First-principles data

crystal  symmetry  system  method  result
Mg2Be2ZnTe5  R3m  at 2 GPa  HSE  near-Fermi-level density of states (DOS, window half-width ≈ 0.2 eV) 0.142 states/eV per atom
ordered Sr0.5Ca0.5PdAl3  Amm2, #38  -  HSE  near-Fermi-level density of states (DOS, window half-width ≈ 0.2 eV) 0.338 states/eV per atom
Co3Ga  Fm-3m, #225  -  LAK  near-Fermi-level density of states (DOS, window half-width ≈ 0.2 eV) 0.819 states/eV per atom; mean Fermi velocity ⟨vF⟩ 3.054 10⁵ m/s; spin polarization near EF -66.53 %; maximum atom-resolved spin moment 2.244 Bohr magnetons
Ir2Rh3Ag  P3m1, #156  -0.75% uniaxial strain along [0001]  r²SCAN  near-Fermi-level density of states (DOS, window half-width ≈ 0.2 eV) 1.213 states/eV per atom; E(ε) − E(0) 0.745 meV atom⁻¹; uniaxial stress (+ tensile, − compressive) -2.261 GPa
Hf2VMoN2  Amm2  -  r²SCAN+rVV10  near-Fermi-level density of states (DOS, window half-width ≈ 0.2 eV) 0.643 states/eV per atom
Ni2CuIn5  Imm2, #44  -  r²SCAN  near-Fermi-level density of states (DOS, window half-width ≈ 0.2 eV) 0.458 states/eV per atom
Co7Ni2  P-31m, #162  -  HSE  near-Fermi-level density of states (DOS, window half-width ≈ 0.2 eV) 0.253 states/eV per atom; spin polarization near EF -19.14 %; maximum atom-resolved spin moment 2.092 Bohr magnetons
iron  Fm-3m, #225  +0.5% uniaxial strain along [111]  rMS-RPBEl  near-Fermi-level density of states (DOS, window half-width ≈ 0.2 eV) 0.939 states/eV per atom; mean Fermi velocity ⟨vF⟩ 3.984 10⁵ m/s; spin polarization near EF -66.96 %